DFT results

At the HSE06 level, Al on Si's site next to O on C's site in 4H-SiC (P63mc) (4H polytype, charge 0, spin 1/2, on the hexagonal site of C and the quasi-cubic site of Si, about C1 symmetry, nucleus: Si with 4 C at 1.87 to 1.89 Å, 2.9 Å from the atom with the most spin, the 3rd highest in isotropic coupling's size of 3 such) (remark: the isotropic part lacks core polarization) shows an isotropic ²⁹Si hyperfine coupling a of -30.0 MHz and an axial ²⁹Si hyperfine coupling b (A∥ = a + 2b) of -2.27 MHz.